First-principles data

* amorphous Ta2O5 with 4.7 OH per nm², MoO2Cl2 adsorbed on a full inhibitor layer of trimethoxy(propyl)silane (bound by Si(nPr)(OMe)3 + H* → SiC5H13O2* + CH4O; 1.6 per nm²), 1.27 nm² cell: ωB97M-V//r2SCAN+rVV10 (remark: not checked against measurements; one patch of a glass that a learned potential made; the slab has a lower form) molecular adsorption energy (negative if bound) -0.94 eV
* isolated system of one neutral manganese atom and one neutral arsenic atom, lowest electronic state found, classical scattering by the repulsive part of the potential, by centre-of-mass energy: scalar-relativistic LDA (remark: not checked against measurements) transport cross-section σtr at E = 100 eV 3.64 Å², transport cross-section σtr at E = 300 eV 2.28 Å², transport cross-section σtr at E = 1000 eV 1.18 Å², transport cross-section σtr at E = 3000 eV 0.596 Å²
* the gas-phase dissociative ionization e⁻ + SnMe2I2 → SnMe2I⁺ + I + 2 e⁻: CCSD(T)//ωB97X-D3(BJ) (remark: not checked against measurements) Eth (thermochemical, 0 K) 9.59 eV
* zinc blende AlN with Mg on 25% of the cation sites and Si on 25% of the cation sites, stress-free, one quasi-random Al24Mg12Si12N48 cell: r2SCAN+rVV10 average AIM (Bader) charge of Al 2.49 e, average AIM (Bader) charge of Si 3.13 e, average AIM (Bader) charge of Mg 1.69 e, average AIM (Bader) charge of N -2.45 e
* gas-phase dissociative electron attachment e⁻ + Ir(EtCp)(C2H4) → Ir(C2H4)⁻ + EtCp: ωB97M-V//ωB97X-D3(BJ) (remark: not checked against measurements; a ground state's spin is unsure; spin-contaminated) Eth (thermochemical, 0 K) 3.46 eV
* N2_ad → 2 N_ad on Rh(111) with a preadsorbed O layer of 9.9 atoms nm⁻², 1.01 nm² cell: rev-vdW-DF2 (remark: this method missed its lab check on clean surfaces' barriers; the layer rearranges into a higher form than its reference, and a lower one may exist; the barrier may be too high, as the path starts above the reactants' lowest state; the search may have missed a lower arrangement of the layer) activation energy of the reverse reaction from the separately adsorbed products 1.35 eV
* SiMe3(NHSiMe3) adsorbed on bare AlN(10-10), coverage 0.59 per nm², intact: r2SCAN+rVV10 (remark: at best metastable, as a reacted form is lower in r2SCAN+rVV10) surface distortion energy 0.37 eV, E_def(adsorbate) 0.81 eV, interaction energy between the distorted adsorbate and distorted surface -3.35 eV, non-local dispersion part of the adsorption energy -0.70 eV
* surface reaction cyclo[CH2CH2CH2CH2CH2](ads) → cyclo[CH2CH2CH2CH2CH](ads) + H(ads) on HfN(100) with mixed Hf/N termination: r2SCAN+rVV10//rev-vdW-DF2 (remark: not checked against measurements; the program warned about an electronic state) energy of reaction with all species adsorbed separately -0.55 eV
* AlCl3 adsorbed on TiN(111) with a full monolayer of O at the next N lattice sites and 1/3 ML H bonded to the O, coverage 1.08 per nm², intact: RPA@PBEsol//r2SCAN+rVV10 (remark: not checked against measurements; an idealized termination; counts from the monomer, though the vapour can be largely dimers) ΔE_ads (negative means binding) -2.27 eV
* SiIN(CH3)2(a) → SiN(CH3)2(a) + I(a) step on the C49-TiSi2(021) slab terminated by Si (bulk cell with a < c < b): harmonic transition-state theory on rev-vdW-DF2 (remark: this method missed its lab check on barriers) log₁₀ of the forward rate constant kf (s⁻¹) at 200 °C 10.9, log₁₀ of the forward rate constant kf (s⁻¹) at 300 °C 11.5, log₁₀ of the forward rate constant kf (s⁻¹) at 400 °C 11.9, log10(k_rev/s⁻¹) at 300 °C, per site at unit coverages 4.3
* wurtzite GaN containing 16.7 at.% gadolinium relative to total cations, (0001) film at -1% biaxial strain, one quasi-random Ga40Gd8N48 cell: DFT (PBEsol) (remark: the same calculation in r2SCAN+rVV10 missed its lab check) ε∞ (E ⊥ c) 6.35, electronic contribution-only relative permittivity ε∞,33, 3 ∥ c 6.53
* atomic Si adsorbed on Ni-terminated δ-Ni2Si(100) (axes b < a < c): rev-vdW-DF2 (remark: this method missed its lab check; the surface itself rearranges) E_form using SiH4 gas and H2 gas as references -0.67 eV
* melt-quenched amorphous InGaZnO4 (quench rate 270 K/ps), Ga atom (bonded to 5 O at 1.84 to 2.15 Å) (the lower in coupling of 2 such), defect-free, quenched sample 3: LAK on r2SCAN geometries (remark: such values missed their lab check; a learned potential made the glass) ⁷¹Ga quadrupolar coupling constant C_Q -16.5 MHz
* solid Co(C13H14) (C13H14 has SMILES c1c[cH-]c(CCCc2ccc[cH-]2)c1), molecular crystal, space group Pc, 2 formula units per primitive cell: rev-vdW-DF2 ρ 1.629 g/cm³, length of the crystallographic unique axis 7.162 Å
* vitreous GeSe2, reaction Se-Se + HF → Se-F + H-Se of one molecule with one Se-Se bond, mean over 2 typical bonds: PBE0-D3(BJ) on r2SCAN+rVV10 geometries (remark: the same calculation in r2SCAN+rVV10 missed its lab check on reaction energies; a learned potential made the glass; many such bonds gave no path; at some sites the attacked bond doesn't fully break) product-state energy with the free molecule plus empty glass as the zero of energy (negative = more stable) 1.65 eV
* O vacancy occupied by two H in amorphous Ga-Zn oxide with Ga:Zn = 1:5, Fermi level at the conduction band minimum, against ½O2 and ½H2: r2SCAN meta-GGA (remark: a learned potential made the glass; not checked against measurements) site-to-site standard deviation of the formation energy in charge state +2 0.33 eV, site-to-site standard deviation of the formation energy in charge state 0 0.57 eV
* TaCl3 adsorbate on Al3Ta(110), Al-terminated: optB88-vdW//rev-vdW-DF2 (remark: the same calculation in rev-vdW-DF2 missed its lab check) binding energy to the surface (negative if bound) -3.91 eV, formation energy with Ta(s), HCl(g) and H2(g) as reference states -4.10 eV
* Si–O bond cleavage in Si(OH)F2-OSiH3 (a cluster model of SiO2) by H2F3⁻ in aqueous solution, 3 further explicit waters, etchant at 1 mol/L, associative path: ωB97M-V/SMD//B3LYP-D4 (remark: this method missed its lab check) ΔE_elec of the reactant complex vs. separated reactants -39.5 kJ mol⁻¹, electronic energy of the first transition state (Si–F bond formation with 2 hydrogen transfers) with respect to the isolated reactants -36.9 kJ mol⁻¹, electronic energy of the first intermediate (adduct) relative to the separated reactants -77.2 kJ mol⁻¹, second-step (H transfer) transition-state electronic energy relative to the reactants at infinite separation -60.0 kJ mol⁻¹, electronic energy of the second reaction intermediate (adduct) measured from the reactants at infinite separation -65.8 kJ mol⁻¹, electronic energy of the third transition state relative to the separated reactants (Si-F forms and H transfer) -53.1 kJ/mol
* isolated system of one neutral cobalt atom and one neutral bismuth atom, lowest electronic state found, head-on collision, by centre-of-mass energy: scalar-relativistic ωB97M-V (remark: not checked against measurements; lacks spin-orbit coupling, which matters here) closest-approach distance at 1 eV 1.986 Å, closest-approach distance at 3 eV 1.866 Å, closest-approach distance at 10 eV 1.663 Å, closest-approach distance at 30 eV 1.429 Å, closest-approach distance at 100 eV 1.151 Å, closest-approach distance at 300 eV 0.906 Å
* LaF3(0001) facet, reaction LaH2* + F* + H2(g) → LaH3* + HF(g) at a top La atom (originally bonded to 9 F), 1.33 nm² cell: ωB97M-V//r2SCAN+rVV10 (remark: not checked against measurements) ΔE of ligand uptake 2.34 eV
* alpha-quartz silica (P3221, no. 154), complex formed by a sodium interstitial defect and a zirconium dopant on a silicon site (Na_i–Zr_Si), charge +1, atom: Na with 6 O at 2.19 to 2.56 Å and 2 Si at 2.82 to 2.84 Å, part of the defect: r2SCAN ΔSCF (remark: such values missed their lab check, which had only other elements) ΔEB(Na 1s) relative to Na_i (q = +1) -0.18 eV, initial-state contribution to the Na 1s core-level shift relative to interstitial Na in charge state +1 -0.15 eV, final-state relaxation contribution to the Na 1s BE shift (reference: Na interstitial at charge +1) -0.03 eV
* hcp lead, averaged over orientations, single crystal with fully diffuse surfaces: RPBE + a Boltzmann size-effect model (remark: the phonons aren't converged; the lattice has imaginary phonons at 295 K in one or more functionals) thin-film resistivity at 295 K and 5 nm thickness 33.6 μΩ cm, thin-film resistivity at 295 K and 10 nm thickness 28.7 μΩ cm, thin-film resistivity at 295 K and 20 nm thickness 26.3 μΩ cm, thin-film resistivity at 295 K and 50 nm thickness 25.0 μΩ cm
* rhombohedral LiNbO3 (lithium niobate) (R3c, no. 161), LiNbO3-type structure, in compression along [0001], other stresses relaxed: r2SCAN meta-GGA (remark: past the first instability in r2SCAN) E_strain at 18% compressive strain 243.5 meV atom⁻¹, E_strain at 20% compressive strain 302.4 meV atom⁻¹, E_strain at 22% compressive strain 367.3 meV atom⁻¹, E_strain at 24% compressive strain 437.6 meV atom⁻¹, E_strain at 26% compressive strain 512.1 meV atom⁻¹, E_strain at 26.5% compressive strain 531.1 meV atom⁻¹
* L12 lanthanum tristannide (Pm-3m, no. 221), averaged over orientations, single crystal with fully diffuse surfaces: RPBE + a Boltzmann size-effect model (remark: not checked against measurements; its bulk resistivity comes from a calculation that missed its lab check; the lattice has imaginary phonons at 295 K in one or more functionals) thin-film resistivity at 295 K and 5 nm thickness 34.0 μΩ cm, thin-film resistivity at 295 K and 10 nm thickness 28.9 μΩ cm, thin-film resistivity at 295 K and 20 nm thickness 26.3 μΩ cm, thin-film resistivity at 295 K and 50 nm thickness 24.9 μΩ cm